Calculated properties

ordered Zr0.5Ti0.5I2 (Pmn21) | r²SCAN+rVV10 | density 5.68 g/cc | formation energy with respect to competing phases 25 meV per atom | atomisation energy per atom 3.74 eV atom⁻¹
Ag2CdGeS4 (Pmn21) | r2SCAN | density 4.77 g/cc | formation energy with respect to competing phases -10 meV per atom | atomisation energy per atom 3.26 eV atom⁻¹; vs observed: density 4.8334 g/cm³ (orthorhombic, Pmn2_1, X-ray density)
UVF6 (Fm-3m) | the learned potential PET-OMATPES, at its own relaxed structure and not DFT's | equilibrium volume predicted by a machine-learned interatomic potential 18.98 Å³/atom | formation energy from a machine learning potential at its own optimized geometries -3.631 eV atom⁻¹ | energy relative to competing phases from a machine-learning potential at its own optimized geometries -4 meV per atom
GeReO4 (I41md) | r2SCAN | cell volume per atom 10.3 Å³/atom
CaEu4Br4F6 (I4/mmm) | r2SCAN | density 5.98 g/cc | formation energy with respect to competing phases 14 meV per atom | atomisation energy per atom 4.89 eV atom⁻¹
ordered Hf0.5Zr0.5Co2 (F-43m) | r2SCAN | cell volume per atom 13.8 Å³/atom
SnVF5 (Ima2) | r²SCAN+U | computed band gap 1.84 eV
ScFe4As2 (P42/mnm) | r2SCAN | density 6.85 g/cc | atomisation energy per atom 4.44 eV atom⁻¹ | density of states at the Fermi level 0.45 per eV per atom
MnFeO3 (Pna21) | r²SCAN linear response | linear-response Curie–Weiss temperature Θ_CW -858 K
HgPdF4 (I4/mcm) | r2SCAN | heat of formation -1.50 eV atom⁻¹
CaMgCu (Pnma) | PBE | elastic shear modulus 19 GPa | E-modulus 49 GPa
Tl4SiO4 (P-3) | r2SCAN | density 8.05 g/cc | formation energy with respect to competing phases 68 meV per atom | atomisation energy per atom 4.18 eV atom⁻¹